First-principles data

MACE-MPA-0 (machine-learned potential) run on hexagonal BiInMnZr3Hf3 [P-6], 1 + 1 superlattice (remark: doubtful: it relaxed to a cell whose proportions differ from the given one's by over 8%) finished: shear modulus (Hill average) = 44.25 GPa, Young's modulus (Hill average) = 115.9 GPa, elastic constant C11 = 156.4 GPa, elastic constant C12 = 76.64 GPa, elastic constant C13 = 80.55 GPa, elastic constant C33 = 127.5 GPa
r²SCAN+D3(BJ) run on Ni3GeTe2, two-dimensional (2D) nanosheet, two layers, turned 180°, Te over Te finished: work function = 4.3 eV
DFT (LDA) run on monoclinic CdSSe2 [C2/m] finished: volume = 21 Å³/atom
DFT-r2SCAN run on tetragonal Ni3Pd4Mn [I4/mmm] finished: density of states within about 0.4 eV of the Fermi level = 0.876 states/eV per atom, spin polarisation near the Fermi level = -64.45 %, largest spin moment on one atom = 3.948 μB
HSEsol run on monoclinic PtNiLa2Ge4 [C2/m], 2 + 2 superlattice finished: computed band gap = 0.0 eV
DFT-PBEsol run on cubic Cr2As [Fm-3m] (remark: not the ground state) finished: density of states within about 0.4 eV of the Fermi level = 1.305 states/eV per atom, spin polarisation near the Fermi level = 47.49 %, largest spin moment on one atom = 1.904 μB, magnetocrystalline anisotropy (positive for an easy axis) = 0.000 meV/atom, magnetocrystalline anisotropy per volume (positive for an easy axis) = 0.000 MJ/m³, orbital moment of the most magnetic element = -0.009 μB; vs experiment: Cr2As (Cu2Sb type, P4/nmm): ordered moment 1.34 μB (for Cr, site M(II))
HISS run on HfTiV6 [P4mm], 1 + 1 superlattice (remark: doubtful: it relaxed to a cell whose proportions differ from the given one's by over 8%) finished: volume = 15 Å³/atom
DFT-PBEsol run on rhombohedral MoSe2F [R-3m] finished: computed band gap = 0.0 eV
MACE-MPA-0 (machine-learned potential) run on Pd3Sn [Pmmn] finished: formation energy = -0.5 eV/atom
DFT-PBEsol run on hexagonal CrMnB4 [P6/mmm], 2 + 2 superlattice finished: density = 5.637 g/cm³, mean distance to the nearest neighbour = 1.886 Å, lattice constant a = 2.960 Å, lattice constant c = 11.66 Å, mean distance from Cr to its 12 nearest neighbours = 2.256 Å, mean distance from Mn to its 12 nearest neighbours = 2.237 Å
DFT-r2SCAN run on rhombohedral TmCsO2 [R-3m] finished: formation energy = -2.7 eV/atom
DFT-r2SCAN run on V2IrRh [Cmmm], 2 + 2 superlattice finished: density of states within about 0.4 eV of the Fermi level = 0.678 states/eV per atom
HISS run on monoclinic Co3PtZr2Si2Ge2 [Pm], 2 + 2 superlattice finished: computed band gap = 0.0 eV
DFT-r2SCAN run on orthorhombic V2ZrC [Cmcm] finished: computed band gap = 0.0 eV
MACE-MPA-0 (machine-learned potential) run on tetragonal RhIrCr2Nb4 [P4/mmm], 1 + 1 superlattice finished: formation energy = -0.2 eV/atom
DFT (LDA) run on cubic Al4ScLa [F-43m], 1 + 1 superlattice finished: volume = 19 Å³/atom
DFT-r2SCAN run on tetragonal MnVTa2 [P4/mmm] finished: volume = 15 Å³/atom
DFT-r2SCAN run on hexagonal CuAgRbCsTe2 [P-6m2], 2 + 2 superlattice finished: hole mass (harmonic mean over directions) = 0.198 m_e
DFT-PBEsol run on Ti3Ge [Pm-3n] finished: volume = 15 Å³/atom
DFT-PBEsol run on PdPtSe4 [P21/c], 1 + 1 superlattice finished: mean distance from Pd to its 6 nearest neighbours = 2.556 Å, mean distance from Pt to its 6 nearest neighbours = 2.535 Å
TASK run on orthorhombic GaAlS2Te [Pmm2], 2 + 2 superlattice finished: onset of strong absorption (10 per μm) = 3.738 eV, reflectance at 589 nm = 15.82 %, refractive index at 589 nm = 2.321, extinction coefficient at 589 nm = 0.000, refractive index at 193 nm = 2.763, extinction coefficient at 193 nm = 1.527
r²SCAN+D3(BJ) run on monoclinic SnZrS2Se2 [Cm] finished: computed band gap = 0.0 eV
DFT-r2SCAN run on tetragonal Ga2ZnV [I-4m2] finished: volume = 14 Å³/atom
DFT-r2SCAN run on cubic AlCo3 [Fm-3m] finished: density of states within about 0.4 eV of the Fermi level = 0.806 states/eV per atom, spin polarisation near the Fermi level = -62.27 %, largest spin moment on one atom = 2.018 μB
DFT-HSE06 run on monoclinic VCaSrO3 [P2/c], 2 + 2 superlattice (remark: not the ground state) finished: mean distance from Ca to its 6 nearest neighbours = 2.400 Å, mean distance from Sr to its 6 nearest neighbours = 2.483 Å
DFT-PBEsol run on monoclinic NiCoZr2Ge2 [P2_1/c], 2 + 2 superlattice finished: elastic Debye temperature = 445.9 K
PET-OMat-S (machine-learned potential) run on tetragonal SnIn [P4/nmm], 2 + 2 superlattice finished: volume = 28 Å³/atom
LDA (VWN) run on hexagonal Pb2Rh3Ba [P6/mmm] finished: density of states within about 0.4 eV of the Fermi level = 0.506 states/eV per atom
DFT-PBEsol run on tetragonal NiPdGe [P4/nmm] finished: volume = 13 Å³/atom
DFT-r2SCAN run on HfRh [Pm-3m] finished: computed band gap = 0.0 eV; vs experiment: HfRh (phase not stated): band gap 0 eV (a metal, no gap)
WC run on orthorhombic SnSeS [I2_12_12_1], 1 + 1 superlattice finished: mean electron effective mass = 0.30 m_e
DFT-PBEsol run on BaSrTi2O6 [Pmm2], 1 + 1 superlattice finished: mean electron effective mass = 0.62 m_e